With r2SCAN, we obtain for ZrF4 in P21/c, #14 an elastic shear modulus of 42 GPa and an E of 112 GPa.